Computed values

NH* + O* → OH* + N* on NiSi (111), mixed Ni–Si terminated surface was studied in harmonic transition-state theory on r²SCAN+rVV10//rev-vdW-DF2 (remark: the same calculation in rev-vdW-DF2 missed its lab check on barriers; a much lower path may exist), where its log10 of the forward rate constant in site⁻¹ s⁻¹ at 200 °C and unit coverages equals -0.3, its log10 of the forward rate constant in site⁻¹ s⁻¹ at 300 °C and unit coverages equals 2.0, its log10 of the forward rate constant in site⁻¹ s⁻¹ at 400 °C and unit coverages equals 3.7 and its log10(k$_{rev}$/s⁻¹) at 300 °C, per site at unit coverages equals 7.5.
a rearranged configuration of F-bearing a-Al$_{2}$O$_{3}$ after HF adsorption at 5.4 molecules/nm² (A = 1.11 nm² per surface cell) was studied in r²SCAN+rVV10 (remark: a rebuilt layer, which a real surface needn't reach; one patch of a glass that a learned potential made), where its ΔV$_{vac}$ relative to the unmodified surface, referenced to the bulk-like potential in the slab interior equals -0.83 eV.
Within PBEsol ΔSCF on r²SCAN+rVV10 geometries, a surface Si atom (bonded to 3 Si, and to N of the adsorbate; 0.4 Å below the adsorbate-free surface's top heavy atom; one of 2 alike) beside intact adsorbed HfCp(NMe2)3 on bare Si(100) slab with p(2×2) dimer buckling (adsorbed at an areal density of 0.85/nm²) (remark: its lab check passed, but had no case like this; partly dissociated, with a bond stretched by over 18%) is found to have an E$_{B}$(Si 2p3/2) (adsorbate-free surface E$_{vac}$ = 0, calibrated to one experimental line) of 104.80 eV and a silicon 2p3/2 core-electron binding energy shift (ΔCEBE) from the same level in the substrate of 0.46 eV.
Within harmonic transition-state theory on RPBE//rev-vdW-DF2, I–Si bond scission of SiI* to I* + Si* over Mo(110) (remark: the saddle is mainly another motion than the bond's breaking) is found to have a log10 of the forward rate coefficient in s⁻¹ at 200 °C of 9.7, a log10 of the forward rate coefficient in s⁻¹ at 300 °C of 10.1, a log10 of the forward rate coefficient in s⁻¹ at 400 °C of 10.4 and a log10(k$_{rev}$/s⁻¹) at 300 °C, per site at unit coverages of 2.2.
Within r²SCAN+rVV10, a Zr atom (in C11H24N3Zr, which has no bond to the surface; bonded to 3 N and 5 C) of reacted ZrCp(NMe2)3 (turned into C11H24N3Zr (with H from the slab, with no bond to the surface)) on H/Ru(0001) (1 ML, fcc hollow) (adsorbed at an areal density of 0.99/nm²) (remark: other products may be lower) is found to have a shortest Zr–N bond of 2.00 Å, a Zr-N bond length (max) of 2.37 Å, a shortest Zr–C bond of 2.50 Å, a Zr-C bond length (max) of 2.55 Å and a vertical distance above the highest heavy atom of the adsorbate-free surface of 4.6 Å.
the gas-phase reaction Al(hfac)(CH3)2 → Al(hfac)(CH3) + CH3 (hfac: hexafluoroacetylacetonate) was studied in r²SCAN-D4//PBE0-D3(BJ) (remark: not checked against measurements), where its enthalpy of reaction at 298 K equals 236.4 kJ/mol.
Within HSE, W_Ga+F near the a-SiO$_{2}$/a-InGaZnO$_{4}$ interface (model 2) (distance from interface 1 into the amorphous InGaZnO$_{4}$: 6.8 Å) (remark: one site in one model; shallow levels aren't counted; includes a wider rearrangement of the stack) is found to have a lowest-formation-energy charge state across the whole amorphous InGaZnO$_{4}$ band gap of 2 e.
Within binary-encounter-Bethe (BEB) theory on Hartree-Fock orbitals with an ωB97M-V threshold, gaseous SnMe3(O2CH) (name: (formato)trimethyltin) (remark: not checked against measurements) is found to have a total electron-impact ionization cross section at 100 eV of 16.3 Å², a total electron-impact ionization cross section at 200 eV of 13.1 Å², a total electron-impact ionization cross section at 500 eV of 7.75 Å² and a total electron-impact ionization cross section at 1000 eV of 4.72 Å².
Within r²SCAN+rVV10, (3-aminopropyl)triethoxysilane adsorbed on amorphous SiO2 with 4.1 Si-CH3 per nm² (associative (non-dissociative) adsorption at 0.69 nm⁻²) (remark: not checked against measurements; one small patch, and a learned potential made the glass) is found to have an E$_{ads}$ (negative for stable adsorption) of -0.88 eV.
the reaction AlCpCl2* → AlCl2* + (Cp)* on Al-terminated γ-TiAl(110) was studied in RPBE//rev-vdW-DF2 (remark: this method puts whole depositions too far uphill), where its ΔE$_{rxn}$ (species adsorbed separately) equals 0.01 eV.
rock-salt AlN doped with 41.7 at.% In (cation basis) (fully relaxed Al$_{28}$In$_{20}$N$_{48}$ supercell, one special quasi-random structure) was studied in GGA-PBEsol (remark: not checked against measurements), where its a-axis lattice parameter equals 4.347 Å.
Within r²SCAN+rVV10, antipolar orthorhombic Pbca HfO$_{2}$ with cation fractions of 3.12% indium and 3.12% tantalum (fully relaxed Hf$_{30}$InTaO$_{64}$ supercell, one special quasi-random structure) is found to have an ECN of In of 6.8, an average first-shell bond length of In of 2.203 Å, an ECN of Hf of 6.8, an average first-shell bond length of Hf of 2.133 Å, an ECN of Ta of 6.7 and an average first-shell bond length of Ta of 2.049 Å.
An In atom (bonded to 5 O; 2.45 Å from the defect) at interstitial H (charge +1; as a hydroxyl; nearest metals In at 2.5 Å, In at 2.6 Å, In at 2.8 Å, In at 2.9 Å and In at 2.9 Å) in amorphous In-Ga-O with In:Ga = 3:1 was studied in HSE06 on r²SCAN geometries (remark: such values missed their lab check, which had only other elements; a learned potential made the glass), where its nuclear quadrupole interaction constant C_Q(¹¹⁵In) equals -276 MHz.
an intermediate of the gas-phase oxidative addition RhCl(CO) + SiH2Cl2 → RhH(SiHCl2)Cl(CO) (triplet, with both the old and the new bonds) was studied in ωB97M-V//ωB97X-D3(BJ) (remark: not checked against measurements), where its enthalpy minus the summed enthalpies of the isolated reactants, all at 298 K equals -43.7 kJ/mol.
[Hg(NH$_{3}$)(OH)(H$_{2}$O)$_{2}$]⁺(aq) (distorted seesaw, singlet) was studied in ωB97M-V/SMD//B3LYP-D4 with no outer waters, where its Wiberg bond order of the Hg–NH3 bond equals 0.38 and its WBI(Hg–OH) equals 0.47.
Within GGA-PBEsol, yttrium-doped HfO$_{2}$ in the polar Pca2_1 phase, Y on 6.25% of cation sites with compensating V_O on 1.56% of O sites (film orientation (001), +2% biaxial strain, Hf$_{30}$Y$_{2}$O$_{63}$ simulation cell, one quasi-random structure) (remark: not checked against measurements) is found to have a one third of the trace of the static dielectric tensor at fixed strain of 24.8, a through-thickness static dielectric constant at fixed strain of 25.1, an average high-frequency dielectric constant ε$_{∞}$ of 5.05, a static dielectric constant for E ∥ a (long axis), clamped cell of 21.4, an ε$_{b}$ at fixed strain (static) of 28.0 and a static k value along the polar c axis at fixed strain of 25.1.